First-principles data

* Mg6SSe5 (space group C2/m), (010) surface, 11.5 Å film: optB86b-vdW theoretical smallest direct gap 1.242 eV
* Cu3P (space group P63cm): DFT (LDA) density of states within about 0.4 eV of the Fermi level 0.145 states/eV per atom
* Cs2NaCrF6(110) surface (space group Fm-3m, #225), film thickness 12.2 Å: DFT-HSE06 largest spin moment on one atom 2.592 μB
* Hf2ZrIr9 (space group P4/mmm, #123), Pd_Ir center (site 3 of 4), Pd doping level: 2.78%: MS-PBEl density of states within about 0.4 eV of the Fermi level 0.716 states/eV per atom
* RuNiAl12 (space group Amm2, #38), Ru_Al[0] center (next to 10 Al and 1 Ru), 42-atom supercell: DFT-PBEsol density of states within about 0.4 eV of the Fermi level 0.365 states/eV per atom
* Cs4Fe2O5 (space group C2/c, #15), Ge_Fe center, 1 out of 8: DFT-PBEsol (remark: not the ground state) substitution energy -1.7 eV
* RhPt2Ga2 (space group P-3m1), (10-10) surface, 10.7 Å film: HSE12 (remark: doubtful) work function 4.5 eV
* Fe3Co4Ni5 (space group P-4m2), neutral Fe vacancy (next to 6 Co and 6 Ni), 48-atom cell, from the pure elements: DFT-r2SCAN (remark: doubtful: it includes the strain energy of another functional's geometry) defect formation energy 2.1 eV
* ordered Al0.5Ga0.5BiO4 (space group Immm, #71): MACE-MPA-0 (machine-learned potential) shear modulus (Hill average) 78.55 GPa, Young's modulus (Hill average) 203.5 GPa, highest zone-centre vibration of the computed cell 613.7 cm⁻¹, energy of mixing from GaBiO4 and AlBiO4 in the Cmmm structure 1.405 meV/atom, Poisson's ratio (Hill average) 0.295, longitudinal speed of sound in a polycrystal 6.066 km/s
* NaCl-type YSe, As_Se center, 1 out of 27: DFT (LDA) density of states within about 0.4 eV of the Fermi level 0.453 states/eV per atom
* SrMgAu5 (space group I-4m2, #119), Pb_Mg center, 1 out of 4: r²SCAN+rVV10 substitution energy 1.3 eV
* TlSe-type In0.5Ga0.5Te, Ge_Te center, 1 out of 16: DFT-r2SCAN lattice constant a 8.382 Å, lattice constant c 6.831 Å, mean distance from the doped site to its 2 nearest neighbours 2.537 Å, change in volume per atom -3.120 %
* CaRh2Ge2 (space group I4/mmm, #139), Hf_Ca center, 1 out of 5: DFT-HSE06 substitution energy 1.2 eV
* Sc6Ru3Ir2 (space group Immm, #71): DFT-PBEsol volume 17 Å³/atom
* Hf3Si(110) surface (space group I-4, #82), film thickness 7.6 Å: r²SCAN+D3(BJ)-ATM density of states within about 0.2 eV of the Fermi level 0.894 states/eV per atom
* Nb5WMn4(101) surface (space group P4/mmm, #123), film thickness 12.0 Å: PET-OMat-S (machine-learned potential) surface energy 2.8 J/m2